At the r2SCAN meta-GGA level, titanium osmium silicide (TiOs2Si) (space group Fm-3m) shows a density of states within about 0.2 eV of the Fermi energy of 0.018 states/eV per atom.
According to HSE06 hybrid DFT, tin silicide (SnSi2) (space group Imma) (-2.25% biaxial strain in (001), no Poisson relaxation) has a density of states within about 0.2 eV of the Fermi energy of 0.067 states/eV per atom.
At the HSE06 hybrid DFT level, gold copper aluminum selenide (AuCuAl2Se4) (space group I-4) (+3.38% [100]/[001] shear strain) shows a calculated smallest valence-to-conduction band gap at the same k-point of 1.753 eV, a strain energy of 2.527 meV/atom and a σ_shear of 1.052 GPa.
At the r2SCAN meta-GGA level, ScNa2CsP2O8 (space group P-3m1) shows an E_f of -2.7 eV per atom.